Sn2As2STe4 [P-3m1] by HSE06 → conduction-band effective mass 0.12 m₀
CaAg2TiS4 [I-4] by PBEsol → conduction-band effective mass 0.99 m₀